Q: What does r2SCAN+D3(BJ) give for a two-dimensional (2D) nanosheet of Ge1 In1 S3 (space group P-31m) (layer count 1)?
A: The formation energy is -0.58 eV/atom.

Task: estimate the r2SCAN+rVV10 result for a (11-20) slab of C4 Hf1 Si1 Ti2 (space group P3m1) (8.4 Å slab) (remark: doubtful: it includes the strain energy of another functional's geometry).
Answer: surface formation energy 2.13 J m⁻²

Task: estimate the HSE06 result for N substituting for S (next to 6 Sr) in Sr3CaS4 (space group P4/mmm) (1 in 16) (remark: doubtful).
Answer: calculated largest energy gap near the Fermi level 2.026 eV

Q: What does r2SCAN+D3(BJ)-ATM give for Hf3 Pt1 S4 Te4 (space group P2/m)?
A: The formation energy is -1.03 eV/atom.

Task: estimate the PBEsol result for the (001) surface of PdPS (space group P213) (11.6 Å film).
Answer: ionization potential (IP) 5.16 eV

Task: estimate the r2SCAN+rVV10 result for Cu substituting for Pt in La2PtAuZn4 (space group Amm2) (1 in 4).
Answer: density of states within about 0.4 eV of the Fermi energy 0.529 states/eV per atom

Task: estimate the HISS result for a (110) slab of Au3 Hf2 (space group I4/mmm) (9.8 Å slab).
Answer: work function Φ 4.53 eV

Task: estimate the r2SCAN result for C1 Ge2 La2 N1 Zn4 (space group C2/m).
Answer: V/N 17.2 Å³ per atom

Q: What does rev-vdW-DF2 give for a (110) slab of Ag8 Y1 (space group I4/mmm) (6.2 Å slab)?
A: The density of states within about 0.2 eV of the Fermi energy is 0.390 states/eV per atom.

Q: What does MS1 give for a (001) slab of Ba1 Cu1 Se2 (space group P4/nmm) (9.4 Å slab) (remark: doubtful: it includes the strain energy of another functional's geometry)?
A: The surface formation energy is 0.23 J m⁻².

Task: estimate the HISS result for the (100) surface of Hf2Zr3C5 (space group C2/m) (4.7 Å film).
Answer: work function Φ 3.74 eV

Q: What does N12 give for the (010) surface of PdZn5 (space group Cmmm) (11.5 Å film) (remark: doubtful)?
A: The density of states within about 0.2 eV of the Fermi energy is 0.263 states/eV per atom.

Task: estimate the MS-B86bl result for Ni-site Ag in Ir4 Ni1 (space group R-3m) (substitution level 1/7).
Answer: density of states within about 0.4 eV of the Fermi energy 1.046 states/eV per atom

Q: What does optPBE-vdW give for Ir1 La6 Te2 (space group P-62m)?
A: The formation energy is -0.93 eV/atom.

Q: What does GW (G₀W₀@r2SCAN) give for Sb substituting for Bi in BiSF (space group Pnma) (1 in 8)?
A: The calculated largest energy gap near the Fermi level is 2.647 eV and the calculated electronic gap between occupied and empty levels is 2.647 eV.

Task: estimate the r2SCAN result for the (10-10) surface of TiCrAs (space group P-62m) (11.4 Å film) (remark: doubtful).
Answer: density of states within about 0.2 eV of the Fermi energy 0.575 states/eV per atom, electron spin polarization in an energy window around EF 12.41 % and largest local spin magnetic moment μ_spin 3.228 μB

Q: What does PBEsol+D3(BJ) give for Ga2 Sn1 Sr1 Zn1 (space group Imm2)?
A: The density of states within about 0.2 eV of the Fermi energy is 0.209 states/eV per atom.

Task: estimate the r2SCAN result for Mg1 Pb4 S1 Se4 (space group I4).
Answer: orientationally averaged effective hole mass (harmonic average) 0.252 m_0 and E_mix (ref. Pb4MgS5 and Pb4MgSe5, both I4) -2.833 meV/atom

Experiment gives MgTi2O5 (Cmcm) a band gap of 3.6 eV (298 K).
Q: What does DD-RSH-CAM give for pseudobrookite-type MgTi2O5?
A: The calculated largest energy gap near the Fermi level is 6.030 eV and the calculated electronic gap between occupied and empty levels is 6.030 eV.

Q: What does DD-r2SCANH give for a neutral Te antisite on the S site in S2 Te1 Zn3 (space group Imm2) (30-atom supercell)?
A: The calculated largest energy gap near the Fermi level is 2.737 eV and the calculated electronic gap between occupied and empty levels is 2.737 eV.

Task: estimate the r2SCAN result for a (001) slab of Ce1 O1 (space group Fm-3m) (12.3 Å slab).
Answer: density of states within about 0.2 eV of the Fermi energy 1.563 states/eV per atom

Task: estimate the SevenNet-l3i5 (machine-learned potential) result for SrLaBiZrO6 (space group R3).
Answer: polycrystalline shear modulus in the Voigt-Reuss-Hill approximation 35.36 GPa, Young's modulus E in the Hill approximation 92.35 GPa, elastic stiffness c11 163.3 GPa, elastic stiffness c12 91.39 GPa, elastic stiffness c13 43.26 GPa and elastic stiffness c33 88.99 GPa

Task: estimate the r2SCAN result for a (11-20) slab of Cu1 Pt3 (space group R-3m) (4.1 Å slab).
Answer: density of states within about 0.2 eV of the Fermi energy 1.877 states/eV per atom

Task: estimate the PBEsol+U+SOC result for Cl1 O1 Pu1 (space group P4/nmm).
Answer: net spin moment 1.57 Bohr magnetons per atom